Simulation summary

NiBi2 in Pa-3, (001) surface, 9.7 Å film | DFT (PBEsol) | density of states within about 0.2 eV of the Fermi level 0.535 states/eV per atom
Nb2RuIr9 in P4/mmm, tetragonal, neutral V_Ru center, 48-atom simulation cell | r2SCAN meta-GGA | density of states within about 0.4 eV of the Fermi level 0.655 states/eV per atom
Pt in I4/mmm, tetragonal, Y_Pt center, 1 of 36 replaced | DFT (PBEsol) | density of states within about 0.4 eV of the Fermi level 1.374 states/eV per atom
Ca2AlCrF10 in P-1, triclinic | PBEsol+U (remark: doubtful) | hole mass (harmonic mean over directions) 7.001 m_e
Ba2Pt6BSb in R-3m, rhombohedral, neutral Ba_i center, 30-atom simulation cell | rev-vdW-DF2 | density of states within about 0.4 eV of the Fermi level 0.389 states/eV per atom
Sr4Ag in Pm-3m, cubic | BEEF-vdW | density of states within about 0.4 eV of the Fermi level 1.062 states/eV per atom
Sr2CuFeO3S in P4/nmm, tetragonal, (100) face, 7.7 Å thick film | HSE06 hybrid DFT | largest spin moment on one atom 4.048 μB
1T-TiS2 in P-3m1, sheet, 3 layers | MS2 | electron affinity 5.78 eV
Sr2HFCl2 in P-4m2, tetragonal, I_Cl center, 1 of 16 replaced | PET-MAD-S 1.6 (machine-learned potential) | substitution energy 1.67 eV
HfTiNi2Ge4 in P4mm, tetragonal, Ta_Hf center, 1 of 4 replaced | DFT (PBEsol) | substitution energy 0.97 eV
TiNb2Ga2 in P4/mbm, tetragonal | DFT (PBEsol) | volume 16.3 Å³/atom
Y2ScGa6 in P-31m | HSE06 hybrid DFT | density of states within about 0.4 eV of the Fermi level 0.368 states/eV per atom
Li3MnO4 in Pmn2_1, orthorhombic, F_O center (site 1 of 3), doped with 12.5% fluorine | PBEsol+U | theoretical widest gap near the Fermi level 1.489 eV | theoretical gap between filled and empty levels 1.489 eV
PtPd5 in C2/m, monoclinic, (100) face, 4.5 Å thick film | HSE06 hybrid DFT | theoretical band gap 0.00 eV
HfTi3Ni4Ga2Bi2 in C2, monoclinic | HSE06 hybrid DFT | energy of mixing from Hf2Ni2GaBi and Ti2Ni2GaBi in the I-42d structure 8.249 meV/atom
MgHgZn2Te4 in I-4, tetragonal | PET-MAD-S 1.6+D3(BJ) (machine-learned potential) | shear modulus (Hill average) 17.53 GPa | Young's modulus (Hill average) 46.49 GPa | elastic constant C11 59.76 GPa | elastic constant C12 37.76 GPa | elastic constant C13 37.14 GPa | elastic constant C33 56.80 GPa
MgHgZn2Se4 in Cm, monoclinic | OFR2 | formation energy -0.73 eV/atom
tetragonal SrHfO3 in I4/mcm, tetragonal, Ir_Sr center, 1 of 6 replaced | DFT (PBEsol) | substitution energy 10.85 eV
Zn4Ga6Al5In in C2/m, monoclinic | r2SCAN meta-GGA | formation energy 0.12 eV/atom
Y2PtGa2 in C2/m, monoclinic | PET-OMAD-S (machine-learned potential) | lowest optical phonon at the zone centre (negative if imaginary) 64.98 cm⁻¹
W3MoS2Te6 in Pmm2, orthorhombic, Sc_W center (site 3 of 3), 1 of 6 replaced | r2SCAN+rVV10 | theoretical gap between filled and empty levels 0.000 eV
ZrGaSe in P4/nmm, (100) surface, 5.5 Å film | DFT (PBEsol) | surface energy 1.53 J/m2
YNi2Cu4 in I4/mmm, tetragonal, (101) face, 3.8 Å thick film | DFT (PBEsol) | surface energy 1.96 J/m2
GaAlAsSb in Pmc2_1, orthorhombic, (010) face, 14.4 Å thick film | DFT (PBEsol) | surface energy 0.50 J/m2